ruthenium monosilicide (RuSi) (No. 221), under hydrostatic tension by r²SCAN => stiffness of the softest long-wavelength acoustic wave (at 4% mean linear strain) 27.3 GPa
zinc(II) oxide (ZnO) (No. 186), wurtzite-type, uniaxial tension along [0001] superimposed on a constant 4 GPa hydrostatic pressure, other stresses relaxed, stress and strain excluding the hydrostatic preload by r²SCAN => stiffness of the softest long-wavelength acoustic wave (at 18.8% tensile strain) 13.1 GPa